Calculated properties

1. elemental silicon (Si), N–C complex (N_i–C_Si), charge -1, Cs symmetry, local vibrational mode: the 2nd highest of 5: r²SCAN mode kinetic energy fraction on the defect C 0.72, fraction of the mode's kinetic energy on a Si atom 1.63 Å from the defect's N atom 0.11, fraction of the mode's kinetic energy on a Si atom 1.94 Å from the defect's C atom 0.07, mode kinetic energy fraction on the defect N 0.04, fraction of the mode's kinetic energy on a Si atom 1.65 Å from the defect's N atom 0.03, tilt of the defect C atom's oscillation direction away from ⟨110⟩ 18 °
2. 4H-carborundum, O–C complex (O_i–C_i), 4H polytype, charge 0, C1 symmetry, local vibrational mode: the 5th highest of 6, mostly of atoms other than the defect's C and O, in a phonon gap: r²SCAN proportion of the vibrational mode's kinetic energy localised on one carbon atom 1.52 Å from the defect's carbon 0.30, kinetic energy fraction of the mode localized on a C atom near the defect 0.20, fraction of the mode's kinetic energy on a Si atom 1.98 Å from the defect's C atom 0.15, mode kinetic energy fraction on the defect C 0.06, fraction of the mode's kinetic energy on a C atom 1.48 Å from the defect's O atom 0.05
3. monoclinic gallia, O–O complex (O_i–O_i), charge +2, at a 3-fold site of O, C1 symmetry, local vibrational mode: the 2nd highest of 2, shared by the defect's O and O: r²SCAN fractional contribution of one of the defect's two oxygen atoms to the kinetic energy of the mode 0.29, mode KE fraction on an O neighbour at 1.41 Å from the defect O (higher value of 2 such neighbours) 0.27, fraction of the mode's kinetic energy on the other of the two defect O atoms 0.23, fractional contribution to the mode kinetic energy from the lesser contributor of 2 oxygen atoms 1.41 Å from the defect's oxygen 0.20
4. low quartz (silicon dioxide), Cu–C complex (Cu_i–C_Si), charge +1, C2 symmetry, local vibrational mode: the 2nd highest of 4, in a phonon gap: r²SCAN (remark: the structure may be metastable in r2SCAN) mode kinetic energy fraction on the defect C 0.49, squared amplitude of the normalised mass-weighted eigenvector on one O atom at a distance of 1.43 Å from the defect C 0.14, squared amplitude of the normalised mass-weighted eigenvector on one O atom at a distance of 1.44 Å from the defect C 0.12, inclination to the c axis of the motion of the carbon atom in the defect 88 °
5. monoclinic hafnium dioxide [P21/c, No. 14], H–vacancy complex (H_i–Vac_O), charge -1, at a 4-fold site of O, C1 symmetry, local vibrational mode: the highest of 3: r²SCAN mode kinetic energy fraction on the defect H 0.99
6. gallium(III) nitride (GaN), F–Al complex (F_i–Al_Ga), charge +1, Cs symmetry, local vibrational mode: the 3rd highest of 7, mainly a stretch of N-F: r²SCAN (remark: may lie within the host's longitudinal optical band) mode kinetic energy fraction on the defect F 0.25, fraction of the mode's kinetic energy on an N atom 1.85 Å from the defect's Al (larger fraction of 2 such atoms) 0.19, kinetic energy distribution (KED) fraction for the more weakly contributing of 2 N atoms located 1.85 Å from the defect Al 0.17, squared amplitude of the normalised mass-weighted eigenvector on one N atom at a distance of 1.87 Å from the defect Al 0.16, squared amplitude of the normalised mass-weighted eigenvector on one N atom at a distance of 1.53 Å from the defect F 0.10, kinetic energy fraction of the mode localized on a N atom near the defect 0.03
7. α-Al2O3 [R-3c], C on Al's site next to N on O's site, charge -2, C1 symmetry, local vibrational mode: the only one, mainly a stretch of C-N: r²SCAN mode kinetic energy fraction on the defect N 0.50, mode kinetic energy fraction on the defect C 0.49, inclination to the c axis of the motion of the nitrogen atom in the defect 63 °
8. hafnon (hafnium orthosilicate), B atom occupying a Si lattice site, charge -1, D2d symmetry, local vibrational mode: the 2nd highest of 3, 2-fold degenerate, in a phonon gap: r²SCAN mode kinetic energy fraction on the defect B 0.69, fraction of the mode's kinetic energy on an O atom 1.51 Å from the defect's B (largest fraction among 4 such atoms) 0.04, proportion of the vibrational mode's kinetic energy carried by an O neighbour 1.51 Å away from the B of the defect (2nd greatest share of 4 such neighbours) 0.04, kinetic energy distribution (KED) fraction for the 3rd most contributing of 4 O atoms located 1.51 Å from the defect B 0.04, proportion of the mode's vibrational kinetic energy localized on one O neighbor 1.51 Å from the B of the defect (4th highest of 4 such neighbors) 0.04
9. beta-trisilicon tetranitride, N-on-Si antisite, charge +2, Cs symmetry, local vibrational mode: the 3rd highest of 4, mostly of atoms other than the defect's N, in a phonon gap: r²SCAN fractional contribution to the kinetic energy of the mode from one nitrogen atom located 1.35 Å from the defect nitrogen 0.21, fractional contribution to the kinetic energy of the mode from one nitrogen atom located 1.37 Å from the defect nitrogen 0.14, fractional contribution to the kinetic energy of the mode from one nitrogen atom located 1.36 Å from the defect nitrogen 0.14, normalised kinetic energy distribution (KED) weight of the N atom contributing more to the mode out of 2 nearby 0.07, mode kinetic energy fraction on the smaller contributor of 2 nearby N atoms 0.06, mode kinetic energy fraction on the defect N 0.03
10. monoclinic ZrO2 [P21/c], interstitial N, charge +3, C1 symmetry, local vibrational mode: the 2nd highest of 3, mainly a stretch of O-N: r²SCAN mode kinetic energy fraction on the defect N 0.63, squared amplitude of the normalised mass-weighted eigenvector on one O atom at a distance of 1.28 Å from the defect N 0.31, squared amplitude of the normalised mass-weighted eigenvector on one O atom at a distance of 1.26 Å from the defect N 0.04
11. aluminium nitride (AlN), H–B complex (H_i–B_Al), charge -1, Cs symmetry, local vibrational mode: the 4th highest of 5, in a phonon gap: r²SCAN squared amplitude of the normalised mass-weighted eigenvector on a nearby Al atom (2nd largest value among 3 such atoms) 0.03, kinetic energy distribution (KED) fraction for the 3rd most contributing of 3 N atoms located 1.64 Å from the defect B 0.03, fractional contribution of a nearby aluminum atom to the kinetic energy of the mode (3rd highest of 3 such contributions) 0.02
12. 2H-MoS2 [P63/mmc], O on S's site next to interstitial H, 2H polytype, at the measured lattice, charge +1, C3v symmetry, local vibrational mode: the highest of 3, mainly a stretch of O-H: r²SCAN mode kinetic energy fraction on the defect H 0.94, mode kinetic energy fraction on the defect O 0.06, inclination to the c axis of the motion of the hydrogen atom in the defect 0 °
13. gallium(III) arsenide (GaAs), H–Si complex (H_i–Si_As), charge 0, nearly C3v symmetry, local vibrational mode: the 2nd highest of 6, an asymmetric Ga-Si-Ga stretch: r²SCAN mode kinetic energy fraction on the defect Si 0.78, greater of the fractional contributions to the mode kinetic energy from the 2 Ga neighbours 2.37 Å away from the Si of the defect 0.10, kinetic energy fraction of the mode localized on the smaller contributor of the 2 Ga neighbors at 2.37 Å from the defect Si 0.09, mode kinetic energy fraction on the defect H 0.03, tilt of the defect Si atom's oscillation direction away from ⟨110⟩ 2 °